DFT results

bare monoclinic-phase HfO2 (001) substrate, surface Hf atom (bonded to 6 O, and to F of the adsorbate; 1.2 Å below the adsorbate-free surface's top heavy atom) beside reacted MoF6 (split into F4Mo (on Hf and O) and 2 × F (on Hf)), at a coverage of 0.95/nm²
functional: r2SCAN ΔSCF on r2SCAN+rVV10 geometries
remark: its lab check passed, but had no case like this; the surface is metastable, as it has a lower form; its calibration, in a metal, may not carry over; other products may be lower; less sure for a transition metal in a compound
Hf 4f7/2 binding energy (referenced to the vacuum level of the adsorbate-free surface, calibrated to one measured line): 22.53 eV

α-cristobalite SiO2(101) with 4.9 single silanols per nm², reaction B-O-H* + SiCl4 → B-O-SiCl3* + HCl (next cycle's ligand exchange; following O-H* + BCl3 → O-BCl2* + HCl and then O-BCl2* + H2O → O-BCl(OH)* + HCl and then O-BCl(OH)* + H2O → O-B(OH)2* + HCl; the grafted B is bonded to one O of the surface), 1.63 nm² cell
functional: r2SCAN+rVV10
computed thin-slab Eg including surface states prior to reaction: 6.63 eV
computed E_gap (thin slab, incl. surface states, after reaction, any gas product removed): 6.54 eV

the reaction MoO2F2* → MoO2F* + F* on Mo(110) precovered with 10.7 CO per nm², 1.12 nm² cell
functional: RPBE//rev-vdW-DF2
remark: the barrier may be too high, as the path starts above the reactants' lowest state; the layer rearranges into a higher form than its reference, and a lower one may exist; the reactant is unbound in this method, so this means little
activation energy (Ea) relative to the adsorbed reactant state: 1.39 eV

4H-silicon carbide, V(Si)-Sc(Si), Si_k–Si_k site pair, M(q = -1) = 2 μ_B, M(q = -2) = 3 μ_B, with the q = -2 state metastable
functional: DFT-HSE06
remark: the same atoms are lower as another defect; the spin is unsure; a lower electronic state was found; the pair isn't bound at some charges; one vibration describes it poorly; such values missed their lab check
SHR in charge state -1, from the geometry of charge state -2: 12
effective vibrational quantum ħΩ at charge -1 along the generalized coordinate Q between charge states -1 and -2: 42 meV
SHR in charge state -2, from the geometry of charge state -1: 46
effective vibrational quantum ħΩ at charge -2 along the generalized coordinate Q between charge states -1 and -2: 38 meV

amorphous InGaZnO4 with 6.9 OH per nm², B atom (in BCl; bonded to Cl, and to 2 O of the surface) of the adsorbed product of the step O-H* + O-BCl2* → (O)2BCl* + HCl (earlier: BCl3 binds at O-H and loses Cl as HCl), coverage 0.86 per nm²
functional: HSE06 ΔSCF on r2SCAN+rVV10 geometries
remark: its lab check passed, but had no case like this; one small patch, and a learned potential made the glass; the surface is metastable, as it has a lower form; the product may have lower forms
B 1s binding energy (referenced to the vacuum level of the adsorbate-free surface, calibrated to one measured line): 196.71 eV

clean, 2×1-reconstructed (001) face of silicon, band of the Ge-O stretch of OH bonded to Ge (one mode per cell) at the reacting site after the step H2O(g) → OH* + H* (at neighbouring atoms of two dimers in one row (bare Ge and bare Ge)), cell area 2.4 nm²
functional: rev-vdW-DF2
remark: not checked against measurements; the product may have lower forms
IIR per cell (E ⊥ surface): 24 km/mol